DFT results

HfTiN₂ (P4/mmm), +0.5% biaxial strain in the (100) plane by PET-OMat-S (machine-learned potential) -> elastic strain energy 0.830 meV per atom, avg. in-plane stress (+ = tension) 2.435 GPa